Calculated properties

We ran DFT (r2SCAN) on Na$_2$PdH$_2$ (space group I4/mmm, #139) and found that its second-order elastic constant C$_{11}$ is 48.0 GPa, its second-order elastic constant C$_{12}$ is 23.5 GPa, its second-order elastic constant C$_{13}$ is 14.6 GPa, its second-order elastic constant C$_{33}$ is 73.6 GPa, its second-order elastic constant C$_{44}$ is 20.5 GPa and its second-order elastic constant C$_{66}$ is 23.6 GPa.
We ran DFT (r2SCAN) on La$_3$Ga$_8$ (space group Immm, #71) and found that its second-order elastic constant C$_{44}$ is 54.0 GPa, its second-order elastic constant C$_{55}$ is 58.1 GPa and its second-order elastic constant C$_{66}$ is 53.8 GPa.
When In2Te5(I) (space group Cc) is calculated with r²SCAN+rVV10, the second-order elastic constant C$_{46}$ is -0.1 GPa.
We ran DFT (r2SCAN) on K$_2$TiO$_3$ (space group Cmcm, #63) and found that its second-order elastic constant C$_{11}$ is 101 GPa, its second-order elastic constant C$_{12}$ is 40.7 GPa, its second-order elastic constant C$_{13}$ is 15.8 GPa, its second-order elastic constant C$_{22}$ is 97.6 GPa, its second-order elastic constant C$_{23}$ is 40.8 GPa and its second-order elastic constant C$_{33}$ is 171 GPa.
When Nb$_3$FeB$_7$ (space group Cmcm, #63) is calculated with DFT (r2SCAN), the second-order elastic constant C$_{11}$ is 575 GPa, the second-order elastic constant C$_{12}$ is 141 GPa, the second-order elastic constant C$_{13}$ is 152 GPa, the second-order elastic constant C$_{22}$ is 585 GPa, the second-order elastic constant C$_{23}$ is 160 GPa and the second-order elastic constant C$_{33}$ is 577 GPa.
We ran DFT (r2SCAN) on YFeAl$_4$ (space group Pmma, #51) and found that its second-order elastic constant C$_{11}$ is 152 GPa, its second-order elastic constant C$_{12}$ is 67.4 GPa, its second-order elastic constant C$_{13}$ is 46.0 GPa, its second-order elastic constant C$_{22}$ is 163 GPa, its second-order elastic constant C$_{23}$ is 57.9 GPa and its second-order elastic constant C$_{33}$ is 178 GPa.
When Cs2Ba(O2)2 (space group I-42d) is calculated with DFT (r2SCAN), the second-order elastic constant C$_{11}$ is 48.5 GPa, the second-order elastic constant C$_{12}$ is 17.4 GPa, the second-order elastic constant C$_{13}$ is 21.8 GPa, the second-order elastic constant C$_{33}$ is 50.9 GPa, the second-order elastic constant C$_{44}$ is 14.3 GPa and the second-order elastic constant C$_{66}$ is 9.9 GPa.
We ran DFT (r2SCAN) on Nb$_3$VMn$_8$ (space group P1, #1) and found that its second-order elastic constant C$_{45}$ is 2.8 GPa, its second-order elastic constant C$_{46}$ is -0.9 GPa and its second-order elastic constant C$_{56}$ is -2.6 GPa.